Simulation summary

* Ni2GaSb in No. 31, (100) surface, d_slab = 5.5 Å: GGA-PBEsol mean density of states in a window of roughly ±0.2 eV centred on EF 0.648 states/eV per atom